Calculated properties

| compound | space group | method | assured electron density-of-states effective mass (HSE06) [m0] | limited electron density-of-states effective mass (HSE06) [m0] |
|---|---|---|---|---|
| P2 Sr1 Zn2 | P-3m1 | a calculation of masses (PBEsol's bands fitted to HSE06's, without spin-orbit coupling) | 1.23 | 1.23 |